Computed values

Crystal & Symmetry & Functional & States at the Fermi level per eV per atom of its element (W 5d) & States at the Fermi level per eV per atom of its element (Co 3d) \\
\hline
W-Co compound WCo₈ & I4/mmm, tetragonal & r²SCAN & 1.24 & 0.85 \\